Simulation summary

Q: What does PET-MAD, harmonic, on a structure that the potential relaxed and DFT didn't give for Cu3AlAs2 in Amm2?
A: The MLIP-predicted lowest ω_opt(Γ) (< 0 if imaginary) is -71 1/cm, the maximum phonon frequency at Γ from a machine-learned interatomic potential (no NAC) is 423 1/cm, the lowest vibrational wavenumber among modes that double the unit cell (machine-learned force field, negative when imaginary) is -71 1/cm, the most negative phonon frequency (MLIP, 0 if no imaginary modes) is -71 1/cm and the highest phonon frequency from a machine-learned interatomic potential is 423 1/cm.

Task: estimate the r²SCAN result for SrCa2BiN3 in Imm2.
Answer: ρ_calc 4.67 g/cc, energy relative to the most stable decomposition products 63 meV atom⁻¹, cohesive energy 4.03 eV atom⁻¹ and D(EF) 0.25 per eV per atom

Task: estimate the r²SCAN result for Lu3CuO5 in Pnma.
Answer: calculated Eg^dir 2.49 eV

Q: What does r²SCAN+U give for ordered In0.5Ga0.5VO3 in C2/m (remark: the magnetic order is undecided)?
A: The total magnetic moment per atom is 0.10 μB per atom.